Within rev-vdW-DF2, the reaction Al(CH3)3* + RhF6* → Al(CH3)3F* + RhF5* on Rh(111) (remark: this method missed its lab check; a lower minimum lies just before the saddle; only an estimate, as no saddle converged; further bonds break past the saddle; the top lies below the separated reactants or products) is found to have a reaction barrier referenced to the separately adsorbed reactants of -0.26 eV.

The removal of one surface atom as InCl3(g) on chlorine-modified In₂O₃(111) (bixbyite, bare starting surface, 1.7 substitutions/nm², each replacing one O with 2 Cl) (surface unit cell of 1.78 nm²) was studied in HSE06//r2SCAN+rVV10 (remark: not checked against measurements; an upper bound), where its E_removal (easiest site found, any ligands from the surface) equals 4.73 eV.

The reaction HfCp2Me2 → Hf(C5H5)Me2* + C5H5* (HfCp2Me2 = bis(cyclopentadienyl)dimethylhafnium) on bare Cu(111) (0.88 nm² cell) was studied in RPBE//r2SCAN+rVV10 (remark: not checked against measurements), where its final-state energy with products adsorbed, relative to reactants at infinite separation equals 1.91 eV.

the aqueous cleavage of the Si-Si bond of SiH(SiH3)2-SiH3 (a cluster model of silicon) by water (helped by H3PO4) (3 further explicit waters, etchant at 1 mol/L, associative path) was studied in ωB97M-V/C-PCM//B3LYP-D4 (remark: this method missed its lab check), where its free energy of activation ΔG_act (25 °C, max. rise from reactants or any prior minimum) equals 171.3 kJ/mol and its log10 of the reaction rate per bond in 1/s from the Eyring equation at 25 °C with 1 M etchant equals -17.2.

V_O near the SiO₂/4H-SiC(11̄00) interface (z = 2.6 Å into a-SiO₂ (z = 0 at interface 2), bonding neighbors: 2 Si) was studied in HSE06 (remark: one site in one model; a metastable level; this method missed its lab check), where its +2/+1 CTL referenced to the 4H-SiC VBM equals 0.51 eV, its +2/+1 transition level below the CBM of 4H-SiC equals 2.63 eV, its (+2/+1) charge transition level above the VBM of amorphous SiO₂ equals 2.94 eV and its Ec − E(+2/+1), amorphous SiO₂ equals 4.54 eV.

Within PBEsol ΔSCF on r2SCAN+rVV10 geometries, a Zn atom (in CH3Zn; bonded to C, and to 2 O of the surface) of reacted ZnMe2 (split into CH3Zn (on O) and CH3 (on In)) on pristine surface of amorphous InGaZnO₄ (adsorbed at a surface density of 0.86 × 10¹⁴ per cm²) (remark: its lab check passed, but had no case like this; one small patch, and a learned potential made the glass; its calibration, in a metal, may not carry over; other products may be lower) is found to have a binding energy Eb of the zinc 2p3/2 level with respect to the vacuum level of the surface without adsorbates (calibrated to one measured line) of 1027.21 eV.

Within r2SCAN with a full core hole, an O atom (neighbours In at 2.12 Å (which has 4 O), In at 2.19 Å (5 O), In at 2.26 Å (4 O), In at 2.46 Å (5 O); 2.33 Å from the defect) at an O vacancy (charge 0; the missing O was bonded to 4 In; nearest metals In at 1.5 Å, In at 2.1 Å, In at 2.2 Å, In at 2.6 Å and Zn at 3.7 Å) in amorphous phase of In-Ga-Zn-O with 5:1:6 cation stoichiometry (remark: such values missed their lab check; a learned potential made the glass) is found to have an O K-edge NEXAFS onset shift referenced to the same atom without the defect of -0.25 eV and an E_centroid(with defect) − E_centroid(without defect) for the same atom's O K-edge absorption of -0.03 eV.

Within r2SCAN ΔSCF on r2SCAN+rVV10 geometries, a C atom (bonded to 2 H and 2 C; 3.0 Å above the adsorbate-free surface's top heavy atom) of intact adsorbed BuSH on bare (100)-oriented silicon surface with asymmetric dimers in a primitive (2×2) pattern (adsorbed at a surface density of 0.85 × 10¹⁴ per cm²) (remark: not checked against measurements) is found to have a core-level C 1s binding-energy shift (relative to C bonded to 2 H and 2 C in gaseous BuSH, 1.52 and 1.53 Å from its heavy neighbours) of -0.17 eV, an initial-state part of the C 1s shift (relative to C bonded to 2 H and 2 C in gaseous BuSH, 1.52 and 1.53 Å from its heavy neighbours) of 1.32 eV and a final-state (screening) part of the C 1s shift (relative to C bonded to 2 H and 2 C in gaseous BuSH, 1.52 and 1.53 Å from its heavy neighbours) of -1.49 eV.

a freestanding (110)-oriented HfO₂ thin film 8 cation layers thick, cut from the ferroelectric orthorhombic Pca2_1 phase (biaxially strained by -1.5%, bare surfaces, polar axis [001]) was studied in r2SCAN+rVV10 (remark: not checked against measurements), where its bulk-normalized polar displacement at the slab center (component along the bulk polarization) equals 96 %, its magnitude of the cation off-centring relative to the anions, parallel to the surface, at the centre of the film equals 0.290 Å and its abs. OOP polar displacement, cations vs. anions, film center equals 0.000 Å.

Within r2SCAN+rVV10, anatase TiO2 with 2 Sc for Ti and 2 interstitial Li in 8 formula units (lowest arrangement found, stress-free, space group P-1) (remark: not checked against measurements) is found to have an average Sc bond length of 2.078 Å, an ECoN(Sc) of 5.9, an average Ti bond length of 1.946 Å, an ECoN(Ti) of 5.6, an average Li bond length of 1.951 Å and an ECoN(Li) of 4.5.

Within r2SCAN, an O atom (bonded to 3 In and 1 Ga; 2.48 Å from the defect) at interstitial H (charge -1; as a hydroxyl; nearest metals In at 2.5 Å, Ga at 2.5 Å, In at 2.6 Å, In at 2.6 Å and In at 2.9 Å) in amorphous indium-gallium oxide (2:1 In:Ga) (remark: such values missed their lab check; a learned potential made the glass; it may ionize in a larger cell; metals trap two of the electrons, and in HSE06 such forms are almost never as stable as charge +1; includes a lasting rearrangement of the glass) is found to have a NQCC C_Q for ¹⁷O of 2.46 MHz and an electric field gradient asymmetry parameter of 0.53.

Within ωB97M-V//r2SCAN+rVV10, the reaction O-H* + Hf(MeCp)2Me(OMe) → O-Hf(MeCp)2Me* + MeOH (Hf(MeCp)2Me(OMe) = methoxo(methyl)bis(methylcyclopentadienyl)hafnium) at a full inhibitor layer of butylphosphonic acid (bound by BuPO3H2 + OH* → PC4H10O3* + H2O; 3.4 per nm²), less one molecule per cell, on a-SiO₂ (4.1 OH/nm²) (1.45 nm² surface unit cell) (remark: not checked against measurements; a spectator ligand has slipped on or left its metal; from a constrained structure, not a true saddle; one patch of a glass that a learned potential made; the slab has a lower form) is found to have an ETS relative to the separated reactants of 0.36 eV, a transition-state energy relative to the adsorbed state of 1.36 eV and an inhibitor-induced shift in transition-state energy (inhibited minus uninhibited surface, each at its best site) of 1.27 eV.

Within rev-vdW-DF2, adsorbed O₂ on Si-terminated NbSi₂(101̄2) (remark: some starts fell apart, so it may be short-lived) is found to have a closest O(ads)–Nb(surf) contact of 1.98 Å, a closest O(ads)–Si(surf) contact of 1.69 Å and an intra-adsorbate O–O bond length of 1.51 Å.

A surface Ge atom (bonded to H and 3 Ge; level with the surface's top heavy atom; one of 8 alike) of H/Ge(100)-(2×1) (1 ML, one H per dimer atom) was studied in r2SCAN ΔSCF on r2SCAN+rVV10 geometries (remark: a 3p hole stands in for the 3d one), where its EB(Ge 3d5/2) (E_vac = 0, calibrated to one experimental line) equals 33.81 eV, its Ge 3d5/2 binding energy shift relative to the substrate peak equals 0.15 eV, its initial-state Ge 3d5/2 chemical shift referenced to the substrate signal equals -0.04 eV and its ΔBE_final(Ge 3d5/2) vs. substrate peak equals 0.19 eV.

Within r2SCAN+rVV10, 4-atom Sn cluster on the Ta(110) surface (lowest-energy flat-lying configuration) is found to have a shortest Sn-Sn distance in the cluster of 3.01 Å, a d_min(Ta_surf) of 2.84 Å, a cluster net charge from Bader analysis of -1.04 e, a net spin magnetisation of the cluster by Hirshfeld partitioning of 0.0 Bohr magnetons and an adhesion energy of the cluster to the support, without cluster relaxation energy (positive = attractive) of 10.79 eV.

Within ωB97M-V//ωB97X-D3(BJ), the gas-phase dissociation Si(allyl)F3⁻ → SiF3⁻ + allyl (remark: not checked against measurements; the ion is at best metastable) is found to have an energy change on dissociation at 0 K of 0.41 eV.

The reaction [C4H7O]* + HfCl4 → Cl* + [C4H7O]HfCl3* at a full inhibitor layer of butanoic acid (bound by nPrCOOH → C4H7O* + O* + ½ H2; 4.0 per nm²) on bare (110) face of tungsten (1.48 nm² surface unit cell) was studied in r2SCAN+rVV10 (remark: not checked against measurements), where its ETS relative to the separated reactants equals -0.72 eV, its transition-state energy relative to the adsorbed state equals 0.65 eV and its final-state energy with products adsorbed, relative to reactants at infinite separation equals -0.81 eV.

the reaction between adsorbed CpTiCl3 and adsorbed AlCl₃ to form adsorbed CpTiCl2 and AlCl₄ on γ-TiAl(110) with Al termination was studied in harmonic transition-state theory on RPBE//rev-vdW-DF2 (remark: may include the slab's own magnetism; DFT didn't follow the whole path; further bonds break past the saddle), where its log10 of the forward rate constant in s⁻¹ at 200 °C, per site at unit coverages equals 0.6, its log10 of the forward rate constant in s⁻¹ at 300 °C, per site at unit coverages equals 2.4, its log10 of the forward rate constant in s⁻¹ at 400 °C, per site at unit coverages equals 3.7 and its log10 of the backward rate constant in site⁻¹ s⁻¹ at 300 °C and unit coverages equals 3.9.

Within r2SCAN, an O atom (bonded to 3 Ga at 1.85 to 1.95 Å) in amorphous In-Ga oxide (In:Ga = 1:2) (defect-free, quenched sample 2) (remark: such values missed their lab check; a learned potential made the glass) is found to have a NQCC C_Q for ¹⁷O of 4.17 MHz and an electric field gradient asymmetry parameter of 0.44.

Within r2SCAN ΔSCF on r2SCAN+rVV10 geometries, a C atom (in C3H7O2; bonded to 2 H and 2 C) of reacted EtCOOH (turned into C3H7O2 (with H from the slab, on Si)) on H:Si₀.₅Ge₀.₅(100)-(2×1) with both atoms of every dimer singly H-terminated (adsorbed at a surface density of 0.82 × 10¹⁴ per cm²) (remark: not checked against measurements; one random arrangement of the alloy; other products may be lower) is found to have a core-level C 1s binding-energy shift (relative to C bonded to 2 H and 2 C in gaseous EtCOOH) of -1.55 eV, an initial-state part of the C 1s shift (relative to C bonded to 2 H and 2 C in gaseous EtCOOH) of -0.12 eV and a final-state (screening) part of the C 1s shift (relative to C bonded to 2 H and 2 C in gaseous EtCOOH) of -1.43 eV.

the gas-phase ion-pair formation e⁻ + ZrF4(thf) → ZrF4⁻ + THF⁺ + e⁻ (thf: tetrahydrofuran) was studied in PBE0-D3(BJ)//ωB97X-D3(BJ) (remark: not checked against measurements), where its thermochemical threshold at 0 K equals 9.41 eV.

Within LAK ΔSCF on r2SCAN geometries, a Hf atom (bonded to 5 O at 1.97 to 2.28 Å and 1 N at 2.28 Å; 2.3 Å into the monoclinic HfO2(010) from the electrode's outer plane) in a stack of MIM structure with a monoclinic HfO₂(010) dielectric and TiN(001) electrodes (remark: atoms' shifts narrowly missed their lab check; one small model of the interface; the stack has a lower, rebuilt form; a final state screened by an electron from the metal, up to 1 eV under the poorly screened one; the oxide's binding energies are probably too high) is found to have a ΔEB(Hf 4f) relative to HfF₄ vapor (solid referred to the Fermi level, vapor to the vacuum level) of -8.60 eV.

Within HSE06, an adatom of Li on free-standing monolayer 1T-SnS2 (remark: depends on the cell's size; not checked against measurements) is found to have a formation energy for charge state q = 0, with μ_Li from body-centered cubic Li of -1.01 eV.

initially bare MgO(100), after replacing 2.8 O per nm² by 2 F each (surface unit cell of 1.41 nm²) was studied in r2SCAN+rVV10 (remark: a rebuilt layer, which a real surface needn't reach), where its vacuum-referenced VBM of the slab's upper half equals -6.44 eV and its CBM of the slab's upper half vs. vacuum equals -1.55 eV.